compound	symmetry	case	theory	change in relaxed cleavage energy per hydrogen atom (energy of segregation from the crystal to the cleaved surface, negative means embrittlement) [eV]	relative change in relaxed work of separation with respect to the pure crystal [%]
Ru	P6$_{3}$/mmc	(0001) cleavage through a layer of interstitial H, 5.26 H atoms/nm² (1 per 3 primitive surface cells), charge-neutral supercell, cleaved between atomic layers 2.13 Å apart	PBEsol on rescaled r²SCAN geometries	-0.99	-13.8